DFT results

Calculations on lead disulfide (I4/mcm, no. 140) with BEEF-vdW yield a formation enthalpy of -0.4 eV/atom.
With BLYP, we obtain for Hf2ZrWN4 (Pmm2, no. 25) (remark: doubtful: it includes the strain energy of another functional's geometry) a formation enthalpy of -1.4 eV/atom.
Experiment gives AgNO3 (Pbca) a formation enthalpy of -124.39 kJ/mol, or -0.25784 eV/atom (298.15 K). With LDA, we obtain for AgNO3 (R-3c) (remark: doubtful: it includes the strain energy of another functional's geometry) a formation enthalpy of -0.5 eV/atom.
Calculations on Tl4SSe (C2/m, no. 12) with rVV10 yield a formation enthalpy of -0.4 eV/atom.
With SCAN, we obtain for WTiSiGe3 (C2, no. 5) (remark: doubtful: it includes the strain energy of another functional's geometry) a formation enthalpy of -0.2 eV/atom.
Calculations on Li2TaNbSe6 (R3, no. 146) with r2SCAN yield a formation enthalpy of -0.9 eV/atom.
With SG4, we obtain for BeZnTeS (Pm, no. 6) a formation enthalpy of -0.5 eV/atom.
Calculations on MgCdGe2P4 (I-4, no. 82) with PET-OMat-S (machine-learned potential) yield a formation enthalpy of -0.2 eV/atom.